formula & symmetry & functional & crystal density [g cm⁻³] & decomposition energy (negative if stable) [meV atom⁻¹] & E$_{coh}$ per atom [eV/atom] \\
\hline
Rb$_{2}$ScInO$_{4}$ & #164 & r2SCAN meta-GGA & 5.44 & 4 & 4.74 \\